{"compound": "Na2SnIrO6", "space_group": "P21/c", "method": "DFT (r2SCAN)", "formation energy from the elements [eV atom⁻¹]": -1.40}
{"compound": "Zn2Au2O3", "space_group": "I41/amd", "method": "DFT (r2SCAN)", "formation energy from the elements [eV atom⁻¹]": -0.82}
{"compound": "wolframite-type InVO4", "space_group": "P2/c", "system": "(010) surface", "method": "DFT (PBEsol)", "valence band maximum below the vacuum level [eV]": 6.91}
{"compound": "Mn3O4", "space_group": "Pbcm", "method": "r2SCAN+U", "magnetic moment per atom [Bohr magnetons per atom]": 0.00, "observed": "Mn3O4 (body-centred tetragonal, I41/amd): saturation moment per atom = 0.264 μB"}